YLiSi (P-62m), -3.6% biaxial strain in the (0001) plane, other dimensions held by GGA-PBEsol → strain energy 24.93 meV/atom, mean in-plane stress σ∥ (positive = tensile) -5.986 GPa
NbTaAl2N4O2 (P1, #1), +2% biaxial strain in (001), no Poisson relaxation by GGA-PBE → strain energy 9.701 meV/atom, mean in-plane stress σ∥ (positive = tensile) 4.861 GPa